Calculated properties

(0001)-oriented α-Al₂O₃ with its surface hydroxylated to 15.3 bridging OH per nm², Ta atom (bonded to 5 O, and to O of the surface) of intact adsorbed Ta(OEt)5, coverage 0.73 per nm² by r²SCAN+rVV10 → smallest bond length d(Ta–O) 1.91 Å, length of the longest tantalum–oxygen bond 1.99 Å, length of the Ta-O bond to the substrate 2.18 Å, vertical offset Δz from the highest non-H atom of the pre-adsorption surface 2.5 Å